With DD-PBE0 on HSE06 geometries, we obtain for F on O's site next to a vacancy of O in hexagonal La2O3 in P-3m1 (charge -1, spin 1, on the O site with 6 La at a mean 2.73 Å and the O site with 4 La at a mean 2.39 Å, about Cs symmetry, nucleus: La with 5 O at 2.31 to 2.84 Å and 1 F at 2.95 Å, 3.81 Å from the atom with the most spin, mean of 2 alike) (remark: hardly checked against measurements for such a metal; the orbital term is left out, and may be large; the isotropic part lacks core polarization) an isotropic HFCC for lanthanum-139 of 17.0 MHz and a ¹³⁹La dipolar hyperfine term A_dip (A∥ = A_iso + 2A_dip) of -7.80 MHz.
Calculations on a La_{Al}-La_{Al} pair in α-Al2O3 in R-3c (charge +1, spin 1/2, about C1 symmetry, nucleus: La with 10 O at 2.15 to 3.01 Å, part of the defect, 4.11 Å from the atom with the most spin) with HSE06 (remark: the isotropic part lacks core polarization) yield an isotropic HFCC for lanthanum-139 of 42.8 MHz and a ¹³⁹La dipolar hyperfine term A_dip (A∥ = A_iso + 2A_dip) of 52.6 MHz.
With PBEsol on HSE06 geometries, we obtain for Ge on Zr's site next to La on Zr's site in monoclinic ZrO2 in P21/c (charge 0, spin 1/2, about C1 symmetry, nucleus: La with 7 O at 2.24 to 2.52 Å, part of the defect, 4.46 Å from the atom with the most spin) (remark: a lower, rearranged state exists; the isotropic part lacks core polarization) an isotropic HFCC for lanthanum-139 of 55.5 MHz and a ¹³⁹La dipolar hyperfine term A_dip (A∥ = A_iso + 2A_dip) of 18.3 MHz.
Calculations on a N_{O}-La_{Zr} pair in zircon-type ZrSiO4 (charge +1, spin 1/2, about C1 symmetry, nucleus: La with 7 O at 2.29 to 2.47 Å and 1 N at 2.64 Å, part of the defect, 2.64 Å from the atom with the most spin) with r2SCAN on HSE06 geometries (remark: a lower, rearranged state exists; the isotropic part lacks core polarization) yield an isotropic HFCC for lanthanum-139 of 46.3 MHz and a ¹³⁹La dipolar hyperfine term A_dip (A∥ = A_iso + 2A_dip) of 26.3 MHz.
With r2SCAN on HSE06 geometries, we obtain for La on Hf's site next to Ti on Hf's site in HfSiO4 in I41/amd (charge +1, spin 1, about C1 symmetry, nucleus: La with 8 O at 2.31 to 2.46 Å, part of the defect, 4.83 Å from the atom with the most spin) (remark: the isotropic part lacks core polarization) an isotropic HFCC for lanthanum-139 of 16.7 MHz and a ¹³⁹La dipolar hyperfine term A_dip (A∥ = A_iso + 2A_dip) of -5.43 MHz.